Simulation summary

Formula, System, Functional, Remark, "Zn 1s binding energy shift in the initial-state approximation, relative to the Zn mean in the pristine film [eV]", Change in the atom's initial-state Zn 1s binding energy on introducing the defect [eV]
amorphous Ga-Zn-O with Ga:Zn = 1:5, "Zn atom (bonded to 4 O; to 3 O without the defect; 3.34 Å from the defect) at interstitial H (charge +1; as a hydroxyl; nearest metals Zn at 2.4 Å, Zn at 2.4 Å, Zn at 2.5 Å, Zn at 2.5 Å and Zn at 2.7 Å)", DFT (r2SCAN), "not checked against measurements; a learned potential made the glass; without the cell's charged background, about 0.2 eV higher per unit of positive charge; with the core hole its sign may differ", 0.55, -0.13
amorphous In-Zn-O with In:Zn = 1:5, "Zn atom (neighbours O at 1.91, 1.93 and 2.02 Å; H at 1.71 Å; nearest metal Zn at 2.72 Å; 1.71 Å from the defect) at interstitial H (charge -1; as H on metal; nearest metals Zn at 1.7 Å, In at 1.9 Å, Zn at 2.7 Å, Zn at 2.8 Å and Zn at 3.0 Å)", DFT (r2SCAN), "not checked against measurements; a learned potential made the glass; usually not the lowest form at this charge; includes a lasting rearrangement of the glass; without the cell's charged background, about 0.2 eV higher per unit of positive charge; with the core hole its sign may differ", 0.45, 0.43
amorphous Ga-Zn oxide (Ga:Zn = 1:1), "Zn atom (with a share of the trapped electrons; neighbours O at 2.02, 2.06 and 2.09 Å; nearest metal Ga at 2.52 Å; 1.53 Å from the defect) at an O vacancy (charge 0; the missing O was bonded to 2 Ga and 1 Zn; nearest metals Zn at 1.5 Å, Ga at 1.6 Å, Ga at 2.5 Å, Zn at 3.0 Å and Ga at 3.3 Å)", DFT (r2SCAN), not checked against measurements; a learned potential made the glass; with the core hole its sign may differ, 0.79, 0.42
amorphous Ga-Zn-O with Ga:Zn = 1:2, "Zn atom (bonded to 4 O; 3.76 Å from the defect) at an O vacancy (charge 0; the missing O was bonded to 1 Ga and 3 Zn; nearest metals Zn at 1.4 Å, Ga at 1.7 Å, Zn at 2.5 Å, Zn at 2.7 Å and Zn at 2.8 Å)", DFT (r2SCAN), not checked against measurements; a learned potential made the glass; with the core hole its sign may differ, -0.15, -0.03